{"formula": "Ti5C2N3", "sg": "Immm", "xc": "BEEF-vdW", "heat of formation [eV atom⁻¹]": -1.37}